orthorhombic V2O5 (Pmc21)
functional: G₀W₀@r2SCAN
calculated minimum direct band gap (G0W0+SOC): 3.46 eV
smallest vertical gap minus band gap by single-shot GW including spin-orbit effects: 0.34 eV

hexagonal Ga2Ca4As2S3 (P-6m2)
functional: r2SCAN
highest zone-centre vibrational wavenumber excluding the longitudinal-optical (LO) shift: 344 cm^-1
position of the strongest IR band: 228 cm^-1
strength of the most intense infrared absorption line normalised to the summed strength of all lines: 47 %
IR intensity of the strongest mode: 2099 km/mol per formula unit
summed intensity of all IR-active modes per unit volume: 17.52 km/mol per Å³

CeAuIn (F-43m)
functional: r2SCAN
maximum magnetic moment on an individual atom: 0.90 μB
magnitude of the spin polarization at the Fermi level: 0.0 %

Th2Pd2Se (I4/mmm), wavelength: 633, thickness: 10
functional: r2SCAN+rVV10
C* value in CIELAB colour space: 6
solar absorptivity of a planar surface: 46 %
T_vis (daylight, 10 nm thick film): 33 %
hyperbolic window width ΔE: 0.57 eV
absolute reflectance anisotropy between polarizations at 633 nm: 7 points

rhombohedral BiTlF6 (R-3)
functional: r2SCAN
calculated direct gap E_g^dir: 2.68 eV

rhombohedral Ni2Mg2LiSb2 (R3m), pair: Li Mg
functional: PET-OMATPES, in a cluster expansion on structures that the potential relaxed and DFT didn't
critical temperature for disordering predicted by a machine-learned interatomic potential's cluster expansion: 3250 K
anti-site defect concentration at T = 1000 K (MLIP-trained CE): 0.6 %
chemical ordering energy from a cluster expansion fitted to a machine-learning potential: 74 meV atom⁻¹

CsBiSn2O6 (P4/mmm)
functional: PBE
density: 6.10 g cm⁻³
energy above the convex hull of competing phases: 151 meV atom⁻¹
cohesive energy of the solid: 4.18 eV atom⁻¹

Cs6HTe2F (Fm-3m)
functional: r2SCAN+rVV10
min ω_opt(Γ): 11 cm^-1
frequency of the highest optical mode at the Γ point (LO–TO splitting included): 754 cm^-1

tetragonal GaPt2Ni4Te2 (I4mm)
functional: r2SCAN
V/N: 15.8 Å³/atom

Rb2AsCl5 (I4mm)
functional: r2SCAN+rVV10
density: 2.94 g cm⁻³
energy above the convex hull of competing phases: 23 meV atom⁻¹
cohesive energy of the solid: 3.03 eV atom⁻¹

tetragonal Zr2N (I41/amd)
functional: r2SCAN
V/N: 16.4 Å³/atom

yavapaiite-type BaGe(PO4)2 (C2/m)
functional: Boltzmann equation in r2SCAN
relative coherence contribution to the lattice thermal conductivity at room temperature (BTE, r2SCAN): 7 %
Tr(κ_L)/3 (r2SCAN, T = 300 K): 3.47 W m-1 K-1
κ_L,max/κ_L,min at room temperature (r2SCAN, BTE): 2.32
κ_lat along the lowest-conductivity axis (T = 300 K, BTE, r²SCAN): 2.22 W m-1 K-1
average relative linewidth ⟨Γ/ω⟩ at room temperature from the r2SCAN phonon Boltzmann equation: 2.2 %